wurtzite Zn0.67Mg0.33O alloyed with Ca at 16.7% of the cation sites, σ = 0, single SQS configuration, Zn24Mg16Ca8O48
functional: HSE
remark: this method missed its lab check
calculated band gap (counting any defect levels): 3.63 eV